Calculated properties

Compound; Space group; Method; Mean atomic volume [Å^3/atom]
Sc6Ge2VS6; Fm-3m; DFT (r2SCAN); 20
beta-BaB₄O₇; -; DFT (r2SCAN); 9
SrIr4Ge4; P4/mmm; DFT (r2SCAN); 20
triclinic S₆O₁₇; P1; DFT (r2SCAN); 14
triclinic W₉PoO₃₀; P1; r2SCAN+U; 13
tetragonal SnTe₃; P4/nmm; DFT (r2SCAN); 32
orthorhombic Sr₅Ga₆O₁₄; Cmc2₁; DFT (r2SCAN); 15
1T-VS₂; -; r2SCAN+rVV10; 18
monoclinic Rb₃Ca₂NbO₆; C2/m; HSEsol; 15
tetragonal Sr₂Ru₃O₁₂; I4₁/a; DFT (r2SCAN); 16
tetragonal AgOs₂S₂Cl; I4/mmm; DFT (r2SCAN); 20
tetragonal AgPN₂; I4̄m2; DFT (r2SCAN); 12